Calculated properties

When Cu2ZnSiS4 (Pmn21) is measured, the smallest direct gap is 3.32 eV (wurtz-stannite, 300 K).
Task: estimate the rev-vdW-DF2 result for CZSiS in No. 31.
Answer: calculated direct band gap 1.324 eV

Task: estimate the DD-r2SCANH result for MgHgIn2F10 in No. 2.
Answer: calculated direct band gap 7.450 eV

Task: estimate the DSH result for Li4CuNBrCl in Imm2 (+1% biaxial strain in the (010) plane, other dimensions held).
Answer: calculated direct band gap 3.974 eV

Q: What does HSE06 give for caesium nitrate in No. 59 (+2% biaxial strain parallel to (100), zero out-of-plane strain)?
A: The calculated direct band gap is 5.218 eV.

Task: estimate the B3PW91 result for CdSiPAs in No. 24.
Answer: calculated direct band gap 2.269 eV

Task: estimate the r2SCAN+D4 result for Sr2Ag2PAs in No. 187.
Answer: calculated direct band gap 0.345 eV

Task: estimate the HSE06 result for Rb2K3AgO2Te in No. 25.
Answer: calculated direct band gap 2.625 eV

Q: What does MS-PBEl give for YAgOSe in P4/nmm?
A: The calculated direct band gap is 1.365 eV.